Task: estimate the harmonic transition-state theory on r2SCAN+rVV10//rev-vdW-DF2 result for the reaction MoH2Cp2* + H* → MoH2(Cp)* + CpH* on Mo(110) (remark: the same calculation in rev-vdW-DF2 missed its lab check on barriers; the saddle is only one stage's, and another may be higher; DFT didn't follow the whole path).
Answer: common logarithm of the rate constant of the back reaction in s⁻¹ per site, at 300 °C and unit coverages 0.9

Task: estimate the harmonic transition-state theory on r2SCAN+rVV10//rev-vdW-DF2 result for the dissociation of adsorbed BO into adsorbed B and O on Al/Sc-terminated Al3Sc(111) (remark: the same calculation in rev-vdW-DF2 missed its lab check on barriers; the surface itself rearranges; an adsorbed atom has sunk below the surface; the saddle has no imaginary mode on a rigid slab).
Answer: common logarithm of the rate constant of the back reaction in s⁻¹ per site, at 300 °C and unit coverages -0.2

Q: What does harmonic transition-state theory on rev-vdW-DF2 give for the Al(CH3)2I* → Al(CH3)I* + CH3* step on the Al-terminated (110) facet of γ-TiAl (remark: this method missed its lab check on barriers; a reactant or product has no intact minimum)?
A: The common logarithm of the rate constant of the back reaction in s⁻¹ per site, at 300 °C and unit coverages is 11.5.

Task: estimate the harmonic transition-state theory on optB88-vdW//rev-vdW-DF2 result for dissociation of adsorbed CH3 into CH2* and H* on Si-terminated TaSi2(10-12) (remark: the same calculation in rev-vdW-DF2 missed its lab check on barriers; the surface itself rearranges).
Answer: common logarithm of the rate constant of the back reaction in s⁻¹ per site, at 300 °C and unit coverages 7.6

Q: What does harmonic transition-state theory on rev-vdW-DF2 give for MoN(CO)2* dissociation to Mo(CO)2* and N* on β-Mo2N(001) (Mo/N termination) (remark: this method missed its lab check on barriers; the surface itself rearranges; the barrier may be far too high, as the path may not begin at the reactant's lowest pose)?
A: The common logarithm of the rate constant of the back reaction in s⁻¹ per site, at 300 °C and unit coverages is 0.9.

Task: estimate the harmonic transition-state theory on r2SCAN+rVV10//rev-vdW-DF2 result for the reaction SiIN(C(CH3)(NCH(CH3)2))(CH(CH3)2)* → SiN(C(CH3)(NCH(CH3)2))(CH(CH3)2)* + I* on Ni-terminated δ-Ni2Si(100) (axes b < a < c) (remark: the same calculation in rev-vdW-DF2 missed its lab check on barriers; the surface itself rearranges; the barrier may be too low, as DFT didn't follow the whole path).
Answer: common logarithm of the rate constant of the back reaction in s⁻¹ per site, at 300 °C and unit coverages 5.8

Task: estimate the harmonic transition-state theory on RPBE//rev-vdW-DF2 result for the reaction NbH(Cp)* → NbH* + (Cp)* on Si-terminated NbSi2(10-12) (remark: the surface itself rearranges; no saddle, and the path may rise further).
Answer: common logarithm of the rate constant of the back reaction in s⁻¹ per site, at 300 °C and unit coverages 8.6

Task: estimate the harmonic transition-state theory on r2SCAN+rVV10//rev-vdW-DF2 result for SiHOH(a) → OH(a) + SiH(a) at the Si-terminated MoSi2(112) surface, tetragonal polymorph (remark: the same calculation in rev-vdW-DF2 missed its lab check on barriers; the surface itself rearranges).
Answer: common logarithm of the rate constant of the back reaction in s⁻¹ per site, at 300 °C and unit coverages 4.9

Task: estimate the harmonic transition-state theory on r2SCAN+rVV10//rev-vdW-DF2 result for the reaction Ru(acac)* + O* → Ru(CH3C(O)CHC(CH2)O)* + OH* on Ru(10-11) (acac: acetylacetonate) (remark: the same calculation in rev-vdW-DF2 missed its lab check on barriers; the barrier may be too low, as DFT didn't follow the whole path).
Answer: common logarithm of the rate constant of the back reaction in s⁻¹ per site, at 300 °C and unit coverages 2.9

Q: What does harmonic transition-state theory on RPBE//rev-vdW-DF2 give for the reaction Al(C2H5)2(dmap)* → Al(C2H5)2* + dmap* on Al/Ni-terminated NiAl(110) (dmap: 1-dimethylamino-2-propoxide)?
A: The common logarithm of the rate constant of the back reaction in s⁻¹ per site, at 300 °C and unit coverages is 8.5 and the log10 of the reaction probability per gas-surface collision at 300 °C is -13.4.

Q: What does harmonic transition-state theory on r2SCAN+rVV10//rev-vdW-DF2 give for the reaction Si3H8* → SiH3SiHSiH3* + H* on Ru/Si-terminated CsCl-type RuSi(110) (remark: the same calculation in rev-vdW-DF2 missed its lab check on barriers; a bond is so stretched that an adsorbate may be little more than its pieces; the surface itself rearranges; it probably has a faster way to split)?
A: The common logarithm of the rate constant of the back reaction in s⁻¹ per site, at 300 °C and unit coverages is 7.9.

Task: estimate the harmonic transition-state theory on RPBE//rev-vdW-DF2 result for the dissociation of adsorbed SiHCl3 into adsorbed SiCl3 and adsorbed H on the Si-terminated (021) surface of C49-TiSi2 (indexed with a < c < b).
Answer: common logarithm of the rate constant of the back reaction in s⁻¹ per site, at 300 °C and unit coverages 3.9 and log10 of the reaction probability per gas-surface collision at 300 °C -10.2

Q: What does harmonic transition-state theory on r2SCAN+rVV10//rev-vdW-DF2 give for splitting of chemisorbed SiI3 into adsorbed SiI2 and an iodine adatom on Si-terminated WSi2(112) with the tetragonal structure (remark: the same calculation in rev-vdW-DF2 missed its lab check on barriers; a pose with a barely broken bond is lower)?
A: The common logarithm of the rate constant of the back reaction in s⁻¹ per site, at 300 °C and unit coverages is 3.5.

Q: What does harmonic transition-state theory on optB88-vdW//rev-vdW-DF2 give for the dissociation of adsorbed HCl into adsorbed Cl and H on N/Ti-terminated TiN(100) (remark: the same calculation in rev-vdW-DF2 missed its lab check on barriers; no saddle, as the path falls straight to the products; a reactant or product has no intact minimum)?
A: The common logarithm of the rate constant of the back reaction in s⁻¹ per site, at 300 °C and unit coverages is 2.4.

Task: estimate the harmonic transition-state theory on r2SCAN+rVV10//rev-vdW-DF2 result for Al(CH3CH(CH2)CH3)3Cl* + Ti(CH3)Cl2* → Al(CH3CH(CH2)CH3)2Cl* + Ti(CH3CH(CH2)CH3)(CH3)Cl2* on the Al-terminated Al3Ti(110) surface (remark: the same calculation in rev-vdW-DF2 missed its lab check on barriers).
Answer: common logarithm of the rate constant of the back reaction in s⁻¹ per site, at 300 °C and unit coverages -2.5

Q: What does harmonic transition-state theory on RPBE//rev-vdW-DF2 give for RuF4* dissociation into RuF3* and F* on Al-terminated RuAl(100) with 7.4 preadsorbed C atoms per nm² (1.07 nm² cell) (remark: the surface itself rearranges; the layer rearranges into a lower form than its reference; the layer has a lower arrangement that the search missed; the search may have missed a lower arrangement of the layer; may be too fast, as any rise to the separated fragments isn't counted; further bonds break past the saddle)?
A: The common logarithm of the rate constant of the back reaction in s⁻¹ per site, at 300 °C and unit coverages is 8.3.

Q: What does harmonic transition-state theory on r2SCAN+rVV10//rev-vdW-DF2 give for Si2H6* → 2 SiH3* on Cl-precovered Rh(111) (4.0 Cl/nm²) (1.01 nm² cell) (remark: the same calculation in rev-vdW-DF2 missed its lab check on clean surfaces' barriers; an adsorbed state may be short-lived; the path may rise further; only an estimate, as no saddle converged; the slab's lower magnetic state isn't used; further bonds break past the saddle)?
A: The common logarithm of the rate constant of the back reaction in s⁻¹ per site, at 300 °C and unit coverages is -21.3.

Task: estimate the harmonic transition-state theory on optB88-vdW//rev-vdW-DF2 result for the Co(CH2CHCH2)(CO)3* + H* -> Co(CO)3* + CH3CHCH2* step on the Si-terminated CoSi2(111) slab (remark: the same calculation in rev-vdW-DF2 missed its lab check on barriers; the path may rise further; a lower path, on which other bonds change too, may exist; only an estimate, as no saddle converged).
Answer: common logarithm of the rate constant of the back reaction in s⁻¹ per site, at 300 °C and unit coverages -6.3

Task: estimate the harmonic transition-state theory on r2SCAN+rVV10//rev-vdW-DF2 result for the reaction dmap* → CH3N(CH3)CH2CH(CH2)O* + H* on Al-terminated θ-CuAl2(001) (dmap: 1-dimethylamino-2-propoxide) (remark: the same calculation in rev-vdW-DF2 missed its lab check on barriers; the surface itself rearranges).
Answer: common logarithm of the rate constant of the back reaction in s⁻¹ per site, at 300 °C and unit coverages 2.7

Q: What does harmonic transition-state theory on rev-vdW-DF2 give for dissociation of adsorbed SiCl3OC(CH3)(CHC(CH3)(O)) into adsorbed SiCl2OC(CH3)(CHC(CH3)(O)) and an adsorbed Cl atom on the Si-terminated (111) surface of NiSi2 (remark: this method missed its lab check on barriers)?
A: The common logarithm of the rate constant of the back reaction in s⁻¹ per site, at 300 °C and unit coverages is -4.0 and the log10 of the reaction probability per gas-surface collision at 300 °C is -0.6.

Q: What does harmonic transition-state theory on RPBE//rev-vdW-DF2 give for the reaction SiHN(CH3)2* → SiN(CH3)2* + H* on W(110)?
A: The common logarithm of the rate constant of the back reaction in s⁻¹ per site, at 300 °C and unit coverages is 2.9.

Q: What does harmonic transition-state theory on optB88-vdW//rev-vdW-DF2 give for the elementary step SiHI2* → SiHI* + I* at the Co/Si-terminated (100) surface of CoSi (remark: the same calculation in rev-vdW-DF2 missed its lab check on barriers; a bond is so stretched that an adsorbate may be little more than its pieces)?
A: The common logarithm of the rate constant of the back reaction in s⁻¹ per site, at 300 °C and unit coverages is 11.2.

Task: estimate the harmonic transition-state theory on r2SCAN+rVV10//rev-vdW-DF2 result for the reaction Co(tmeda)Cl2* + AlCl2* → Co(tmeda)Cl* + AlCl3* on Al/Co-terminated CoAl(110) (tmeda: tetramethylethylenediamine) (remark: the same calculation in rev-vdW-DF2 missed its lab check on barriers; the energy of spin polarization is rev-vdW-DF2's; a lower minimum than the products' lies just after the saddle; only an estimate, as no saddle converged; the slab's lower magnetic state isn't used).
Answer: common logarithm of the rate constant of the back reaction in s⁻¹ per site, at 300 °C and unit coverages 8.3

Task: estimate the harmonic transition-state theory on rev-vdW-DF2 result for *AlH2I → *AlHI + *H over Cu(111) (remark: this method missed its lab check on barriers; an adsorbate has partly split).
Answer: common logarithm of the rate constant of the back reaction in s⁻¹ per site, at 300 °C and unit coverages 11.7